β-Si3N4(0001) with 6.0 OH and 6.0 NH per nm², in which Cl has replaced 4.0 OH per nm², 1.50 nm² cell by r2SCAN+rVV10 (remark: from a provisional projection; the starting surface has a lower form) => initial mean ICOHP of intact Si–N backbonds, surface Si later bonded to 1 added Cl -8.18 eV, post-modification mean ICOHP of surviving back bonds to N at surface Si bonded to 1 added Cl -8.18 eV
AlN(10-10) from a bare start, with 2.2 N per nm² substituted, each by 3 Cl, 0.93 nm² cell by r2SCAN+rVV10 (remark: from a provisional projection) => initial mean ICOHP of intact Al–N backbonds, surface Al later bonded to 1 added Cl -6.07 eV, post-modification mean ICOHP of surviving back bonds to N at surface Al bonded to 1 added Cl -5.66 eV
cubic TaN(100) + 10.4 Cl/nm² (adsorbed on the bare surface), 0.77 nm² cell by r2SCAN+rVV10 (remark: a rebuilt layer, which a real surface needn't reach; from a provisional projection; r2SCAN+rVV10's magnetism here may be an artefact; the slab may be too thin; the starting surface has a lower form) => mean Ta–N back-bond ICOHP on the unmodified surface (bonds that stay intact, surface Ta later lifted and bonded to 4 added Cl) -3.85 eV, bond-averaged ICOHP after modification between a lifted surface Ta bound to 4 added Cl and the N neighbours to which it is still back-bonded -6.61 eV
initially bare TiN(100), after adsorbing 1.4 Br per nm², 0.71 nm² cell by r2SCAN+rVV10 (remark: from a provisional projection) => initial mean ICOHP of intact Ti–N backbonds, surface Ti later bonded to 1 added Br -3.52 eV, post-modification mean ICOHP of surviving back bonds to N at surface Ti bonded to 1 added Br -3.11 eV